{"compound": "MgCd2O3", "space_group": "Cmc21", "method": "r²SCAN", "lattice thermal conductivity along the c axis at 300 K (BTE, r2SCAN) [W m⁻¹ K⁻¹]": 11.09}
{"compound": "Pr2AgAu", "space_group": "P21/m", "method": "Meep, on r2SCAN", "polarization contrast ratio of the wire grid at a wavelength of 365 nm [dB]": 17.3, "TM transmittance of the wire grid at 365 nm [%]": 62}
{"compound": "BeGeN2", "space_group": "Pna21", "method": "perturbation theory (r2SCAN)", "high-frequency dielectric constant used as input to AMSET": 4.9}
{"compound": "La2BiO5", "space_group": "P21/c", "method": "r²SCAN", "magnetization M [μB per atom]": 0.0}
{"compound": "Zr2Zn2In", "space_group": "Cmmm", "method": "r²SCAN", "bulk modulus B [GPa]": 110}
{"compound": "disilicon tritelluride", "space_group": "P-31m", "method": "r2SCAN+D4", "shear modulus [GPa]": 14, "Young's modulus [GPa]": 37}
{"compound": "Na2SiS3", "space_group": "Cc", "method": "r2SCAN+rVV10", "magnetization M [μB per atom]": 0.0}
{"compound": "In2Si2O7", "space_group": "C2/m", "system": "wavelength: 589", "method": "HSE06 with independent particles", "α_HSE06(589 nm) [per μm]": 0, "electronic contribution to the relative permittivity from HSE06 bands at the independent-particle level": 2.95, "Abbe number ν_d calculated with HSE06 bands": 56.4}
{"compound": "zircon-type scandium arsenate", "method": "HSE06", "formation enthalpy [eV per atom]": -2.4}
{"compound": "CuZn3InS5", "space_group": "P1", "system": "(01-2) face", "method": "r²SCAN", "surface energy γ [J/m2]": 0.5}
{"compound": "Ca2GaGeN", "space_group": "P21/m", "method": "r2SCAN+rVV10", "shear modulus [GPa]": 44, "Young's modulus [GPa]": 108}
{"compound": "Sr3Ta2O8", "space_group": "I41/a", "method": "r²SCAN", "mean atomic volume [Å³ per atom]": 14}
{"compound": "Nd2IrAg", "space_group": "P21/m", "system": "wavelength: 350, thickness: 10", "method": "PBEsol", "CIELAB b*": -2, "C*_ab": 2, "integrated solar absorptance A_sol of an optically flat surface [%]": 43, "visible light transmittance of a film 10 nm thick [%]": 23, "spectral bandwidth of optical hyperbolicity [eV]": 0.00, "reflectance contrast between polarisations at 350 nm [points]": 5}
{"compound": "YCo4B", "space_group": "P6/mmm", "system": "(10-12) surface", "method": "r²SCAN", "surface energy γ [J/m2]": 2.3}
{"compound": "Ca4Ta6O19", "space_group": "I23", "method": "DD-r2SCANH with spin-orbit coupling", "calculated bandgap energy [eV]": 5.4}
{"compound": "LuCuO2", "space_group": "R-3m", "method": "r²SCAN", "largest principal value of the r2SCAN BTE lattice thermal conductivity tensor at 300 K [W m⁻¹ K⁻¹]": 21.86}